Simulation summary

Crystal  Space group  Case  Theory  Result  measured
elemental sulfur (S)  P3_221  P = 1.5 GPa  PBE+D3(BJ)  lattice parameter along the a axis 4.092 Å; cell length c 4.422 Å; mass density 2.491 g/cm^3; average nearest-neighbor distance ⟨d_NN⟩ 2.080 Å; minimum first-shell distance around S 2.080 Å; largest S–ligand distance in the first coordination shell 2.080 Å  S (rhombic α, Fddd) at ambient pressure: density = 2.07 g/cm³ (293 K)
molybdenum diboride (MoB2)  P6_3/mmc  -  r2SCAN meta-GGA  formation enthalpy -0.4 eV/atom  MoB2 (hexagonal, P6/mmm): formation enthalpy = -96.3 kJ/mol (298 K)